DFT results

| Formula | Symmetry | System | Method | Remark | ²⁹Si principal hyperfine coupling constant (smallest in magnitude) [MHz] | Intermediate-magnitude principal value of the ²⁹Si hyperfine tensor [MHz] | Largest-magnitude principal component of A(²⁹Si) [MHz] |
|---|---|---|---|---|---|---|---|
| diamond cubic Si | Fd-3m | B on Si's site next to a vacancy of Si, charge 0, spin 1/2, about Cs symmetry, nucleus: Si with 4 Si at 2.35 to 2.36 Å, 3.81 Å from the atom with the most spin, mean of 2 alike | HSE | the isotropic part lacks core polarization | -23.6 | -24.6 | -37.8 |